When Sn3AsTe2(001) surface (C2/m) (6.6 Å film) is calculated with r²SCAN, the work function is 4.72 eV.
When a (100) film of RuB2 (about 10 Å thick, with Fe for the outermost Ru) is calculated with GGA-PBEsol, the work function is 5.10 eV.
When Y3Ru2Ge4(010) surface (C2/m) (4.3 Å film) is calculated with GGA-PBEsol, the work function is 4.01 eV.
We ran MS1 on a (001) thin film of Ti3In (about 10 Å thick ({10-10} on the underlying hexagonal axes), with Tl for the outermost In) and found that its work function is 4.07 eV.
When V3Mo2Ru(110) surface (P4/mmm) (8.5 Å film) is calculated with MS0, the work function is 4.63 eV.
We ran HSE on MnPd8(100) surface (I4/mmm) (8.2 Å film) (remark: doubtful) and found that its work function is 4.59 eV.
When a (10-10) thin film of BaSr (about 11 Å thick, with Cs for the outermost Ba) is calculated with HSEsol, the work function is 2.19 eV.
We ran r²SCAN on HfAg(001) surface (P4/nmm) (13.1 Å film) and found that its work function is 4.33 eV.
We ran HSE on TaAl6(101) surface (I4/mmm) (8.4 Å film) and found that its work function is 3.98 eV.
We ran HSE on Hf5RhSb2(101) surface (I4/mcm) (9.8 Å film) and found that its work function is 3.69 eV.
When Ti5TaRu6(001) surface (Immm) (13.0 Å film) is calculated with HISS, the work function is 4.63 eV.
We ran HSE on the (100) surface of BaAg4Sb2 (P42/mnm) (8.5 Å film) and found that its work function is 4.15 eV.
We ran r²SCAN+SOC on AuAg5(110) surface (P4/mmm) (6.1 Å film) and found that its work function is 4.39 eV.
We ran mBEEF on Mg3Pd2Ag3(10-10) surface (P-62m) (6.3 Å film) and found that its work function is 4.10 eV.
We ran HSE12 on NbW2Mo(110) surface (F-43m) (9.0 Å film) and found that its work function is 4.71 eV.
We ran r²SCAN on VRu3(0001) surface (P63/mmc) (8.4 Å film) and found that its work function is 4.62 eV.
We ran GGA-PBEsol on PdAg2(001) surface (Pnma) (13.6 Å film) and found that its work function is 4.73 eV.
We ran HSE on Y4RuIr2(10-11) surface (R-3m) (8.1 Å film) and found that its work function is 2.64 eV.
When Fe4NiAl5(110) surface (P4/mmm) (8.1 Å film) is calculated with r²SCAN (remark: doubtful), the work function is 4.46 eV.
We ran MS-B86bl on PtPS(110) surface (P213) (8.2 Å film) and found that its work function is 5.09 eV.
We ran HSE on Sr3AuIn3Ge2(10-10) surface (P-62m) (19.6 Å film) and found that its work function is 2.84 eV.
We ran GGA-PBEsol on Cr3Fe(0001) surface (R-3m) (4.8 Å film) and found that its work function is 4.28 eV.
We ran MS-PBEl on Ba2AgO4(001) surface (I4/mmm) (12.9 Å film) and found that its work function is 3.15 eV.
We ran MGGAC on Nb4BSi(101) surface (P4/mcc) (7.6 Å film) and found that its work function is 3.60 eV.